Q: What does LAK on r2SCAN geometries give for the 24 In atoms in amorphous InGaZnO4 of low density (5.53 g/cm³) (defect-free, quenched sample 6) (remark: such values missed their lab check, which had only other elements; a learned potential made the glass)?
A: The mean absolute ¹¹⁵In NQCC (C_Q) over all In nuclei is 195 MHz, the magnitude of the ¹¹⁵In quadrupole coupling constant C_Q averaged over the 3 atoms with 4 O nearest neighbors is 165 MHz, the magnitude of the ¹¹⁵In quadrupole coupling constant C_Q averaged over the 11 atoms with 5 O nearest neighbors is 206 MHz and the magnitude of the ¹¹⁵In quadrupole coupling constant C_Q averaged over the 10 atoms with 6 O nearest neighbors is 191 MHz.

Task: estimate the r2SCAN+rVV10 result for a free-standing ZrO2 slab (parent phase: polar orthorhombic Pca21, orientation: (111), cation layers: 8) (polar along c, each face carrying 4 H2O per 46 Å² cell, with 1 H⁺ fewer on the positive face and 1 more on the negative face) (remark: not checked against measurements).
Answer: ratio of mid-film to bulk polar displacement along the bulk polar direction 104 %, absolute in-plane polar displacement of the cations with respect to the anions at mid-film 0.239 angstrom and surface-normal component of the polar displacement at mid-thickness (cations vs. anions, toward the positive face) 0.181 angstrom

Q: What does ωB97M-V//ωB97X-D3(BJ) give for gaseous Sn(NEtMe)4 (name: tetrakis(ethylmethylamido)tin)?
A: The positive-ion energy change on relaxing from the neutral's geometry is -0.62 eV.

Q: What does transition-state theory on rev-vdW-DF2//r2SCAN+rVV10 give for the reaction Mo(cht)(CO)3 → C10H7MoO3* + H* (by C-H scission; Mo(cht)(CO)3 = tricarbonyl(cycloheptatriene)molybdenum) at a full inhibitor layer of aniline (bound by aniline → C6H6N* + ½ H2; 2.0 per nm²) on clean (110) facet of W (at a gas pressure of 10 Pa, in a 1.48 nm² simulation cell) (remark: not checked against measurements; with estimated vibrations)?
A: The activation energy of the reaction from the adsorbed state, from the local Arrhenius slope at 250 °C is 0.16 eV, the log10 of the forward rate constant from the adsorbed state (s⁻¹) at 250 °C is 11.6, the lg(k_rev/s⁻¹), T = 250 °C is 7.5 and the log10 of the reaction probability at 250 °C is -0.1.

Q: What does RPBE give for Al at the coincidence interface of Ir(111) with Ta-terminated WC-type TaN(0001) (one solute atom per 1.02 nm², matched at 16:13 surface cells, rotated by 13.9°, TaN strained by 2.7% and 2.7%) (remark: not checked against measurements; an idealized interface, with no sites tried inside the TaN)?
A: The min E_seg vs. substitutional solute in bulk Ir (E_seg < 0: segregation favored) is -0.08 eV.

Task: estimate the r2SCAN ΔSCF on r2SCAN+rVV10 geometries result for a Cl atom (bonded to Ta, and to Mo of the surface; one of 2 alike) of intact adsorbed TaCl5 on uncovered (110) face of molybdenum (surface coverage 0.89 nm⁻²) (remark: its lab check passed, but had no case like this; at best metastable, as a reacted form is lower).
Answer: Cl 2p3/2 core-level binding energy (CLBE, Fermi-level reference, aligned to one measured peak) 198.89 eV

Q: What does r2SCAN-D4//ωB97X-D3(BJ) give for InCl(OH) → In(OH) + Cl (gas phase) (remark: not checked against measurements)?
A: The D_0 is 2.21 eV.

Q: What does transition-state theory on rev-vdW-DF2//r2SCAN+rVV10 give for trimethylaluminium adsorbed on a full inhibitor layer of (dimethylamino)trimethylsilane (bound by SiMe3(NMe2) + H* → SiC3H9* + C2H7N; 2.8 per nm²), less one molecule per cell, on amorphous SiO2 with 4.1 OH per nm² (1.45 nm² cell, gas at 10 Pa) (remark: not checked against measurements; one patch of a glass that a learned potential made; the slab has a lower form; with estimated vibrations)?
A: The log10 θeq of the intact molecule at 250 °C, neglecting reactions is -7.7.

Task: estimate the LDA result for Ruddlesden-Popper Sr2TiO4 ((001) film at 0% biaxial strain, space group I4/mmm, the ideal Ruddlesden-Popper cell's axes a ≤ b, single domain at 0 K and fixed strain) (remark: the same calculation in r2SCAN+rVV10 missed its lab check).
Answer: effective out-of-plane k value over ±1 MV/cm 18.5, out-of-plane ΔP at 1 MV/cm 1.55 μC cm⁻² and dielectric energy storage density under a field of 1 MV/cm perpendicular to the film 0.77 J/cm³

Q: What does r²SCAN give for H at an interstitial site in cubic zinc telluride [F-43m] (in the lowest-energy configuration along its migration path) (remark: a rival form or path lies close; not checked against measurements)?
A: The min eig(Pij), elastic dipole tensor, q = -1, EF − E_VBM = 0 (positive for expansion) is 0.5 eV, the intermediate principal component of the defect elastic dipole in charge state -1, Fermi energy at the valence-band maximum, positive for a defect that expands the host is 1.8 eV and the highest principal component of the elastic dipole tensor, P_max (charge state -1, Fermi level at the valence band maximum, positive for expansion of the host) is 2.1 eV.

Q: What does HSE06 ΔSCF on r2SCAN+rVV10 geometries give for a surface O atom (bonded to H and 2 Al, and to Mg of the adsorbate; donating 2 H bonds to O; 0.1 Å above the adsorbate-free surface's top heavy atom; one of 2 alike) beside intact adsorbed MgCp2 on hydroxylated α-Al2O3(0001) termination with 15.3 μ-OH/nm² (surface coverage 0.73 nm⁻²) (remark: its lab check passed, but had no case like this; partly dissociated, with a bond stretched by over 18%)?
A: The O 1s binding energy (referenced to the vacuum level of the adsorbate-free surface, calibrated to one measured line) is 535.90 eV and the binding energy offset of the oxygen 1s photoemission peak from the substrate's own peak is 1.74 eV.

Q: What does a mean-field microkinetic model on rev-vdW-DF2 (worse than guessing on published processes) give for thermal ALD of CoAl on the Al/Co-terminated (110) surface of CoAl (first half-cycle CoH(PF3)4, second half-cycle AlH3(N(CH3)3)) (doses: 10 Pa for 2 s then 100 Pa for 10 s, with 5 s purges) (remark: this model missed its lab check; growth from the precursor alone may be false; the cycles deposit an excess of the co-reactant's metal, with solid C favoured; the co-reactant alone keeps depositing its own metal)?
A: The net growth per cycle (GPC) of Al at 400 °C is 1.1e+07 atoms/nm² and the net growth per cycle (GPC) of Co at 400 °C is 0.073 atoms/nm².

Task: estimate the rev-vdW-DF2 result for CCHCHCHCHC* dissociation to CCHCHCCHC* + H* at the (111) surface of rhodium (remark: this method missed its lab check).
Answer: reaction barrier measured from the adsorbed reactant 0.88 eV

Task: estimate the transition-state theory on RPBE with PBEsol's prefactor result for a single Ru adatom at the triangular-microfacet B-type step edge of Ru(0001), Ge-substituted at every third edge site (remark: the same calculation in r2SCAN+rVV10 missed its lab check on barriers; the adatom is metastable, as it's lower once it enters or rearranges the surface; functionals disagree on its spin; the added element's arrangement is assumed).
Answer: hopping rate per path along the step edge, at its foot, at 25 °C 18 s⁻¹, hopping rate per path along the step edge, at its foot, at 100 °C 2900 s⁻¹, hopping rate per path along the step edge, at its foot, at 250 °C 950000 s⁻¹ and hopping rate per path along the step edge, at its foot, at 400 °C 2.3e+07 s⁻¹

Task: estimate the PBE0-D3(BJ)//ωB97X-D3(BJ) result for H⁻ production by DEA to gas-phase PH(NH2) with P(NH2) as the neutral fragment (remark: not checked against measurements; a structure keeps a stray imaginary mode; a ground state's spin is unsure).
Answer: reaction threshold energy from thermochemistry at 0 K 2.57 eV

Task: estimate the ωB97M-V//ωB97X-D3(BJ) result for F⁻ formation from gaseous C2F5 by electron-induced ion-pair dissociation, leaving C2F4⁺ (parent molecule: pentafluoroethyl radical) (remark: not checked against measurements).
Answer: reaction threshold energy from thermochemistry at 0 K 9.55 eV